First-principles data

Ge dangling bond backed by two Si and one Ge near the interface of SiO2 on relaxed Si0.5Ge0.5(001), 0.5 Å into the Si0.5Ge0.5 from interface 2, total charge -1, reaction: Ge-H → H in one of that atom's back bonds / DFT-HSE06 (remark: one path at one site in one model; the products have a lower arrangement; this method missed its lab check) / energy of the final state relative to the neutral passivated site alone and an electron at the conduction edge of Si0.5Ge0.5: 1.60 eV